Task: estimate the r2SCAN result for LuMn5Bi6 in R3m.
Answer: maximum local magnetic moment 4.21 Bohr magnetons, μ_0M_s 0.76 T, unsigned degree of spin polarisation at E_F 53 % and E(lowest non-FM order) − E(FM) 77 meV per magnetic atom

Q: What does PBE give for CsAgCu2Se2 in P-31m?
A: The magnetic moment is 0.00 Bohr magnetons per atom.

Task: estimate the r2SCAN result for CaSnN2 in I-42d.
Answer: magnetic moment 0.00 Bohr magnetons per atom

Q: What does HSE06 give for NaGa(CO3)2 in R-3?
A: The calculated band gap E_g is 5.93 eV.